elementary step AlHF2* + * → AlHF* + F* on Mo(110) by harmonic transition-state theory on r²SCAN+rVV10//rev-vdW-DF2 (remark: the same calculation in rev-vdW-DF2 missed its lab check on barriers) -> log10 of the backward rate constant in s⁻¹ (300 °C, per site at unit coverages) 12.1, log10 of the reaction probability per collision from the gas (300 °C) 0.0
gadolinium-doped wurtzite Al0.67Sc0.33N (12.5% of cation sites), σ = 0, single SQS configuration, Al26Sc16Gd6N48 by r²SCAN+rVV10 -> density 4.247 g/cm³, effective polar phonon frequency (perpendicular to c) 558 cm-1, effective polar phonon frequency (along c) 439 cm-1
a-SiN:H ([H] = 20 at.%, cell composition Si44N62H26), reaction Si-N + H2 → Si-H + H-N of one molecule with one Si-N bond, attack on the Si of one SiN4 unit, at a 1.78 Å bond selected for a low-lying product, leaving N shared by 3 Si at 124° and 124° to that bond by r²SCAN on r²SCAN+rVV10 geometries (remark: barely checked against measurements; the glass is a bond-switching model; other bonds change too; probably about 0.2 eV too low, to judge by coupled cluster on molecules) -> transition-state energy (relative to the free gas and the empty glass) 1.37 eV, activation barrier (from the molecule's lowest state beside the bond) 1.20 eV
wurtzite Ga0.75Sc0.25N with compensating vacancies on 4.17% of the cation sites and compensating vacancies on 4.17% of the N sites, stress-free, one quasi-random Ga34Sc12N46 cell by PBEsol (remark: not checked against measurements) -> longitudinal sound speed along c at open circuit 6.76 km/s
Al atom dissolved interstitially in amorphous WO3, charge +3, Fermi level at the gap centre, ⟨lowest-energy site⟩ averaged over the simulation cells by r²SCAN+rVV10 on r²SCAN geometries (remark: not checked against measurements; a learned potential made the glass) -> solution energy (against bulk Al) -7.96 eV, solution energy (against a free Al atom) -11.69 eV
NH2/NH-terminated amorphous Si3N4 (4.3 NH2/nm², 4.3 NH/nm²), reaction N-H* + MoCl5 → N-MoCl4* + HCl at a full inhibitor layer of dichlorodimethylsilane (bound by SiMe2Cl2 + H* → SiC2H6Cl* + HCl; 2.6 per nm²), A = 1.16 nm², P = 10 Pa by transition-state theory on r²SCAN+rVV10 (remark: not checked against measurements; from a constrained structure, not a true saddle; its edge-sharing tetrahedra may be unusually reactive; its electronic state is in doubt; one patch of a glass that a learned potential made; the slab has a lower form; with estimated vibrations) -> Arrhenius activation energy of the reaction from the adsorbed state (400 °C) 0.76 eV, log10 of the prefactor of the reaction from the adsorbed state in s⁻¹ (400 °C) 10.7, log10 of the rate constant of the reaction from the adsorbed state in s⁻¹ (400 °C) 5.0
bare monoclinic WO3(001), ordered monolayer of the amine C10H6F17N (R-NH2 → RNH2*, R = 1H,1H,2H,2H-perfluorodecyl), 3.69 molecules per nm², 2 per cell by r²SCAN+rVV10 on rev-vdW-DF2 geometries (remark: not checked against measurements) -> reaction energy per molecule (from the uncoated surface and the gas, negative if favourable) -2.43 eV
SiMe3(NHSiMe3) adsorbed on hydroxylated anatase TiO2(001), with 4.7 terminal OH per nm², adsorbed as the whole molecule, 0.78 per square nanometre by r²SCAN+rVV10 (remark: not checked against measurements; the real surface's reconstruction is left out) -> adsorption energy (negative if bound) -1.00 eV